Computed values

Ga4TeSeS2 [Pm] by SevenNet-l3i5 (machine-learned potential) => mean atomic volume 27 Å³/atom
LaGaSc2O6 [R3], neutral O interstitial, 40-atom cell, from the pure elements by DFT-PBE => defect formation enthalpy ΔH_f 1.2 eV
LaIrGe3 [I4mm], Sb(Ge) center (5-fold site), 1/15 substitution by DFT (r2SCAN) => cell length a 4.484 Å, lattice constant c 10.13 Å, mean separation between the doped site and its nearest neighbour (NN) 2.552 Å, relative change in volume per atom 1.932 %
Mo3S4Se2, I(S) center (site 3 of 4) in a sheet, 1/12 substitution by PBE0@PBE => calculated energy of the lowest unoccupied state relative to the highest occupied state 1.380 eV, net μ_spin per cell 1 μB, largest single-site spin moment (m_max) 0.500 μB